Calculated properties

a-HfO2 (6.7 OH/nm²), reaction O-H* + HfCp(NMe2)3 → O-Hf(C5H5)(NMe2)2* + HNMe2 (HfCp(NMe2)3 = (cyclopentadienyl)tris(dimethylamido)hafnium) at a full inhibitor layer of ethanol (bound by EtOH + OH* → C2H5O* + H2O; 5.9 per nm²), supercell area of 1.19 nm² by rev-vdW-DF2//r2SCAN+rVV10 (remark: not checked against measurements; a surface atom is drawn up, over an unknown barrier; one patch of a glass that a learned potential made) => reaction energy from the separated reactants to the adsorbed products 1.29 eV, ΔE_r for non-interacting reactants going to non-interacting products 0.78 eV
Ta substituting for one Si atom in the topmost atomic layer of Si-terminated C54 TiSi2(111), indices refer to a cell with a < b < c by rev-vdW-DF2 (remark: this method missed its lab check on pure metals; the clean surface is partly reconstructed) => ΔE_sub (Ta from Ta(s), Si to Si(s)) 1.97 eV, segregation energy relative to the equivalent site 4.4 Å below the surface (negative if this site is favored) 0.44 eV
a-InGaZnO (In:Ga:Zn = 10:1:1), O atom (bonded to 3 In at 2.05 to 2.21 Å), no defects, quench #1 by r²SCAN (remark: such values missed their lab check; a learned potential made the glass) => ¹⁷O quadrupole coupling C_Q (eQV_zz/h) 5.65 MHz, asymmetry η_Q of the quadrupole coupling tensor 0.56
4-layer MoS2 with AbA BcB CaC AbA stacking, stacking notation starts at the bottom, capitals mark anions by HSE06 on r2SCAN+rVV10 geometries (remark: not checked against measurements) => calculated bandgap energy 1.48 eV
borophosphosilicate glass with a 3:2:14 molar ratio of boron to phosphorus to silicon (model composition Si28B6P4O75), reaction P-O + H2O → P-OH + H-O of one molecule with one P-O bond, at a single typical bond 1.56 Å long, where the attacked phosphorus has 4 P–O bonds and the leaving oxygen has 1 O–P and 1 O–Si bonds 147° apart by r2SCAN on r2SCAN+rVV10 geometries (remark: the same calculation in r2SCAN+rVV10 missed its lab check on reaction energies; the glass is a bond-switching model) => reaction energy ΔE referenced to the isolated molecule and the bare glass, negative if favorable -0.35 eV
zincblende SiGe, iron interstitial, an ordered alloy, charge +1, spin 3/2, about C3v symmetry, nucleus: Si with 4 Ge at 2.40 Å, 4.58 Å from the atom with the most spin, mean of 6 alike by HSE (remark: the isotropic part lacks core polarization) => ²⁹Si A-tensor principal component of least magnitude -1.29 MHz, median-magnitude eigenvalue of A(²⁹Si) -1.44 MHz, ²⁹Si principal hyperfine coupling constant of largest magnitude -2.20 MHz
a-InGaZnO (In:Ga:Zn = 1:3:6), O atom (neighbours Zn at 1.90 Å (which has 4 O), Zn at 1.97 Å (4 O), Zn at 2.00 Å (4 O), Zn at 2.09 Å (5 O); 3.06 Å from the defect) at an O vacancy holding one H (charge -1; as H on metal; the missing O was bonded to 2 Ga and 2 Zn; nearest metals Ga at 1.3 Å, Zn at 1.8 Å, Zn at 2.0 Å, Zn at 3.1 Å and Ga at 3.6 Å) by LAK on r2SCAN geometries (remark: such values missed their lab check; a learned potential made the glass; metals trap two of the electrons, and in HSE06 such forms are almost never as stable as charge +1; includes a lasting rearrangement of the glass) => ¹⁷O quadrupole coupling C_Q (eQV_zz/h) 1.98 MHz, asymmetry η_Q of the quadrupole coupling tensor 0.15
amorphous Si3N4 with 4.3 NH2 and 4.3 NH per nm², WF6 adsorbed on a full inhibitor layer of acetic acid (bound by AcOH + NH2* → C2H3O2* + NH3; 4.3 per nm²), 1.16 nm² cell by transition-state theory on optB88-vdW//r2SCAN+rVV10 (remark: not checked against measurements; one patch of a glass that a learned potential made; the slab has a lower form; with estimated vibrations) => Arrhenius E_a for molecular desorption at 400 °C 0.42 eV, log10 of the molecular desorption rate constant in s⁻¹ at 250 °C 11.4, log10 of the molecular desorption rate constant in s⁻¹ at 400 °C 12.3, log10 of the molecular desorption rate constant in s⁻¹ at 550 °C 12.9
clean (100) surface of TiN, reaction MoCp2H2 → MoH2(C5H5)* + C5H5* (MoCp2H2 = bis(cyclopentadienyl)dihydridomolybdenum) at a full inhibitor layer of aniline (bound by aniline → C6H6N* + ½ H2; 4.5 per nm²), 1.78 nm² supercell, gas pressure 10 Pa by transition-state theory on optB88-vdW//r2SCAN+rVV10 (remark: not checked against measurements; from a constrained structure, not a true saddle; its electronic state is in doubt; the inhibitors move aside, over an unknown barrier; with estimated vibrations) => Arrhenius activation energy of the reaction from the adsorbed state at 250 °C 4.36 eV, log10 of the surface reaction rate constant relative to the adsorbed state, k in s⁻¹, T = 250 °C -29.7
Ir5Sc2SiB2 in P4/mbm, No. 127, after r2SCAN structural relaxation by r2SCAN+SOC => specific Sharvin conductance, (001) plane 0.559 ×10¹⁵ S/m², specific Sharvin conductance, (100) plane 0.150 ×10¹⁵ S/m², specific Sharvin conductance, (110) plane 0.150 ×10¹⁵ S/m², specific Sharvin conductance, (101) plane 0.530 ×10¹⁵ S/m², specific Sharvin conductance, (111) plane 0.505 ×10¹⁵ S/m²
Ta(CH3OH)(NH) adsorbed on N-terminated ε-TaN(10-11) by rev-vdW-DF2 => q_Bader(ads) -0.12 e, ΔΦ upon adsorption (1 adsorbate per 1.12 nm²) -0.97 eV, ω_max of the adsorbate (harmonic) 3333 cm^-1
the aqueous cleavage of the Si-O bond of SiH(OSiH3)2-OSiH3 (a cluster model of hydrogen silsesquioxane) by HF with H3O⁺, 3 further explicit waters, etchant at 1 mol/L, its parts already together, associative path by ωB97M-V/SMD//B3LYP-D4 (remark: this method missed its lab check) => Gibbs free energy of association of the separated reactants into the reactant complex at 25 °C 37.2 kJ/mol, G_rel of the 1st TS (Si–F formation with 3-fold H transfer, 25 °C, separated reactants as reference) 75.0 kJ/mol, free-energy difference at 25 °C (first intermediate, an adduct, minus separated reactants) 49.6 kJ/mol, ΔG(separated reactants → adduct Int2) at 25 °C 51.1 kJ/mol, ΔG of the product complex vs. separated reactants (25 °C) 22.4 kJ/mol
alpha-Al2O3, arsenic substitutional on oxygen, net charge -1 per defect, number density 1 x 10^20/cm^3, scattering by free charge carriers excluded by PBEsol (partly with r2SCAN force constants) + T-matrix and Boltzmann transport (remark: the same calculation in r2SCAN missed its lab check on dopants that give free carriers; the defect's scattering is probably a little low) => mode-averaged phonon-defect scattering rate at 2 THz with only the interatomic force constants (IFCs) perturbed 2.6 ns⁻¹, mode-averaged phonon-defect scattering rate at 3 THz with only the interatomic force constants (IFCs) perturbed 18 ns⁻¹, mode-averaged phonon-defect scattering rate at 4 THz with only the interatomic force constants (IFCs) perturbed 120 ns⁻¹, mode-averaged phonon-defect scattering rate at 6 THz with only the interatomic force constants (IFCs) perturbed 270 ns⁻¹, mode-averaged phonon-defect scattering rate at 8 THz with only the interatomic force constants (IFCs) perturbed 220 ns⁻¹, mode-averaged phonon-defect scattering rate at 12 THz with only the interatomic force constants (IFCs) perturbed 240 ns⁻¹
a-InGaZnO4 (cooling rate 270 K/ps), Zn atom (neighbours O at 1.92, 2.02, 2.02 and 2.10 Å; nearest metal Zn at 2.79 Å; 4.15 Å from the defect) at interstitial H (charge 0; as H on metal; nearest metals Zn at 1.7 Å, Ga at 2.4 Å, Zn at 2.5 Å, Ga at 2.8 Å and In at 3.0 Å) by r²SCAN (remark: a learned potential made the glass; the structure isn't a minimum in HSE06; the isotropic part lacks core polarization; this form is never the stable one in HSE06) => ⁶⁷Zn isotropic hyperfine parameter A_iso -4.5 MHz, ⁶⁷Zn hyperfine principal value (smallest in magnitude) -2.2 MHz, principal ⁶⁷Zn hyperfine coupling constant of intermediate magnitude -5.2 MHz, largest-magnitude principal value of the ⁶⁷Zn hyperfine tensor -6.2 MHz
a shorted capacitor of polar (Pca21) Hf0.5Zr0.5O2 (001) between Mo(110) electrodes, 8 cation planes thick, ordered alloy, bcc Mo strained to fit the film, abrupt single-domain model, polarization counted from cubic fluorite, with 1/2 H added for each outermost cation at its top interface, at the bottom electrode by PBEsol with a finer k-mesh on r2SCAN+rVV10 geometries (remark: the same calculation in r2SCAN+rVV10 missed its lab check; includes any change in the interface's bonding) => change in electron Schottky barrier height on polarization reversal (P away from minus toward the electrode) 0.28 eV
bixbyite Y2O3, germanium substitutional on yttrium, defect charge -1, at the Y position coordinated by 6 oxygen atoms at 2.28 Å by r²SCAN (remark: such values missed their lab check) => O 1s E_B(defective) − E_B(pristine) in the initial-state picture for an atom 2.0 Å from the defect centre 0.24 eV, O 1s ΔBE (initial state, defective minus perfect crystal, 2-atom average at 2.1 Å from the defect center) 0.16 eV, O 1s ΔBE (initial state, defective minus perfect crystal, 2-atom average at 2.8 Å from the defect center) -0.83 eV, O 1s E_B(defective) − E_B(pristine) in the initial-state picture for an atom 2.9 Å from the defect centre -0.89 eV
gas-phase dissociative ionization e⁻ + ZnH(NEt2) → ZnH⁺ + NEt2 + 2 e⁻ by r2SCAN-D4//ωB97X-D3(BJ) (remark: not checked against measurements) => thermodynamic threshold (T = 0 K) 10.98 eV
the reaction 2 Ru(tmm)(CO)3(g) + 3 SiH4(g) → Ru2Si3(s) + 4 C2H2(g) + 6 CO(g) + 8 H2(g), tmm: trimethylenemethane by ωB97M-V with measured sublimation enthalpies and rev-vdW-DF2's formation energy of the solid (remark: this method missed its lab check) => enthalpy of reaction at 298 K 6.56 eV
H transfer from adsorbed SiHI to the Ni/Si-terminated NiSi(010) surface (unit cell with b < a < c) to give SiI* and H* by r2SCAN+rVV10//rev-vdW-DF2 (remark: not checked against measurements) => ΔE_r (each adsorbed species calculated separately) -0.28 eV
orthorhombic Hf0.5Zr0.5O2 capacitor with W(001) electrodes, Hf atom (bonded to 4 O at 2.08 to 2.24 Å and 1 W at 2.80 Å; 2.5 Å into the orthorhombic Hf0.5Zr0.5O2 from the electrode's outer plane that the polarization points towards) in a stack by LAK ΔSCF on r2SCAN geometries (remark: atoms' shifts narrowly missed their lab check; one small model of the interface; a final state screened by an electron from the metal, up to 1 eV under the poorly screened one; the oxide's binding energies are probably too high) => Hf 4f binding energy relative to gas-phase HfF4 (solid referenced to the Fermi level, gas to the vacuum level) -9.39 eV
a-In-Ga-Zn-O (In:Ga:Zn = 1:3:2) containing an H_i defect, mean across sites by HSE06 (relaxed in HSE06) + transition-state theory with r2SCAN prefactors (remark: a learned potential made the glass; not checked against measurements) => order of magnitude (log10) of the per-second rate at which the proton moves to another O by its lowest-barrier hop at 100 °C, charge state +1 4.6, order of magnitude (log10) of the per-second rate at which the proton moves to another O by its lowest-barrier hop at 250 °C, charge state +1 7.0, order of magnitude (log10) of the per-second rate at which the proton moves to another O by its lowest-barrier hop at 400 °C, charge state +1 8.3
a-SiO2 with a low mass density, reaction Si-O + H2O → Si-OH + H-O of one molecule with one Si-O bond, one bond chosen as representative, 1.61 Å long, coordination 4 O at the attacked Si and 2 Si at the leaving O, angle at that O 146° by r2SCAN on r2SCAN+rVV10 geometries (remark: barely checked against measurements; the glass is a bond-switching model; probably about 0.2 eV too low, to judge by coupled cluster on molecules) => transition state energy E_TS (referenced to the free gas and pristine glass) 1.38 eV, activation energy relative to the molecule's lowest-energy state next to the bond 1.64 eV
the reaction SiI4* → SiI3* + I* on Si-terminated MnP-type RhSi(011) (axes b < a < c) by r2SCAN+rVV10//rev-vdW-DF2 (remark: the same calculation in rev-vdW-DF2 missed its lab check; it probably has a faster way to split; a reactant or product has no intact minimum) => apparent activation energy relative to the gas-phase reactant -0.92 eV
dissociation of adsorbed MoOI3 into adsorbed MoOI2 and I on Mo(321) by harmonic transition-state theory on rev-vdW-DF2 (remark: this method missed its lab check on barriers; a bond is so stretched that an adsorbate may be little more than its pieces; the barrier may be too low, as DFT didn't follow the whole path) => log10 of the site-normalized backward rate constant in s⁻¹ at unit coverages, 300 °C 3.5
zincblende GaAs, vanadium substitutional on gallium, neutral defect with 2 unpaired electrons, concentration 1 × 10²⁰ cm⁻³ by r2SCAN + T-matrix and Boltzmann transport (remark: this method missed its lab check; leaves out scattering by the defect's spin or reorientation) => mode-averaged phonon scattering rate at 0.5 THz due solely to defect-induced mass disorder 0.00079 ns⁻¹, mode-averaged phonon scattering rate at 1 THz due solely to defect-induced mass disorder 0.015 ns⁻¹, mode-averaged phonon scattering rate at 1.5 THz due solely to defect-induced mass disorder 0.11 ns⁻¹, mode-averaged phonon scattering rate at 2 THz due solely to defect-induced mass disorder 0.81 ns⁻¹, mode-averaged phonon scattering rate at 3 THz due solely to defect-induced mass disorder 3.9 ns⁻¹, mode-averaged phonon scattering rate at 4 THz due solely to defect-induced mass disorder 0.63 ns⁻¹
LaCl3(10-10) surface, reaction La(CH3)3* → La vacancy + La(CH3)3(g) at a top La atom (originally bonded to 8 Cl), cell area 1.96 nm² by HSE06-D3(BJ)//r2SCAN+rVV10 (remark: not checked against measurements) => E_des of the etch product 3.95 eV
Au substituted at the Zr position in non-crystalline Ni50Zr50, mean value over the sites sampled by PBEsol on r2SCAN geometries (remark: not checked against measurements; a learned potential made the glass; only 1 site gave a value; sites were chosen for an easy hop of the host's atom) => energy gained on bringing a Zr vacancy from far away to a neighbouring site -0.21 eV, migration barrier into a neighboring Zr vacancy 0.49 eV
bare Ru(0001), reaction Hf(NMe2)4 → C8H23HfN4* + H* (by C-H scission; Hf(NMe2)4 = tetrakis(dimethylamido)hafnium) at a full inhibitor layer of isopropanol (bound by iPrOH → C3H7O* + ½ H2; 3.8 per nm²), less one molecule per cell,, 1.57 nm² cell by r2SCAN+rVV10 (remark: the inhibitors move aside, over an unknown barrier) => reacting C-H distance at the transition state 1.58 Å, reacting H-Ru distance at the transition state 1.67 Å, reacting C-Ru distance at the transition state 2.35 Å
otherwise hydrogen-terminated Si(110) surface, band of the Si-C stretch of CH3 bonded to Si (mixed with the wag of SiH2 bonded to C and Si; one mode per cell) at the reacting site after the step SiH3CH3(g) → SiH2CH3* + H* (at two bonded surface atoms (bare Si and bare Si)), simulation cell of 1.3 nm² by r2SCAN+rVV10 (remark: the product may have lower forms) => average length of the stretching bonds 1.874 Å, longitudinal Cartesian force constant between the bonded atoms 14.1 eV/Å², contrib. of named motion to band 60 %
a-InGaZnO (In:Ga:Zn = 1:2:1), O atom (neighbours Ga at 1.81 Å (which has 4 O), In at 2.18 Å (5 O), In at 2.18 Å (6 O); 2.78 Å from the defect) at an O vacancy (charge +1; the missing O was bonded to 1 In, 1 Ga and 1 Zn; nearest metals In at 1.9 Å, Zn at 2.0 Å, Ga at 2.7 Å, Zn at 3.4 Å and Ga at 3.5 Å) by LAK on r2SCAN geometries (remark: not checked against measurements; a learned potential made the glass; it may ionize in a larger cell; this form is never the stable one in HSE06) => isotropic ¹⁷O hyperfine constant a_iso -48.6 MHz, principal value of A(¹⁷O) with the smallest magnitude -41.8 MHz, oxygen-17 principal hyperfine parameter A of intermediate magnitude -41.9 MHz, ¹⁷O hyperfine coupling A_zz (largest-magnitude principal value) -62.2 MHz
one S solute atom at a substitutional site 5.2 Å under the FM Ni(100) surface by rev-vdW-DF2 => z(S) − z(top atoms of clean surface) -5.16 Å, off-site relaxation distance of sulfur 0.25 Å, minimum S–Ni interatomic distance 2.31 Å, Bader net atomic charge Q(S) -0.51 e, change in the slab's magnetic moment -1.4 μB, largest atomic displacement in the host lattice 0.05 Å
cyclo[CH(SiCl)CHCHCHCH] adsorbate on the Si-terminated PtSi(011) facet (axes b < a < c) by rev-vdW-DF2 => q_Bader(ads) -0.78 e, ΔΦ upon adsorption (1 adsorbate per 1.58 nm²) -0.33 eV, ω_max of the adsorbate (harmonic) 3099 cm^-1